Task: estimate the DFT-PBE result for the (100) surface of Ag2Tl2AsCl (Pmn21) (4.6 Å film).
Answer: surface energy 0.14 J/m²

Task: estimate the PET-MAD-S 1.6 (machine-learned potential) result for the Al2BAs3 (11-20) surface (P3m1) (5.7 Å thick film).
Answer: surface energy 0.66 J/m²

Task: estimate the DFT (LDA) result for a 2D sheet of YMoSe3 (P3m1) (2 layers thick).
Answer: cleavage energy 0.33 J/m²

Task: estimate the DFT-PBE result for the (100) surface of MoGeSi (I4mm) (6.6 Å film).
Answer: surface energy 2.24 J/m²

Q: What does DFT-PBEsol give for a (0001) slab of gadolinium oxide (Gd2O3) (about 12 Å thick, with selenium in place of the outermost oxygen)?
A: The largest spin moment on one atom is 6.849 μB.

Q: What does SevenNet-l3i5 (machine-learned potential) give for ordered Hf2Al0.25Ga0.75 (P422)?
A: The volume is 20.0 Å³ per atom.

Task: estimate the SevenNet-0 (machine-learned potential) result for the ferroelectric orthorhombic hafnium oxide (100) surface (7.8 Å thick film).
Answer: surface energy 1.13 J/m²

Task: estimate the PBE+D3 result for the rutile tin dioxide (001) surface (9.6 Å thick film).
Answer: electron affinity 6.15 eV
Experimentally, SnO2 (rutile, P42/mnm) has an electron affinity of 4.5 eV (approximate, from conduction band minimum versus vacuum).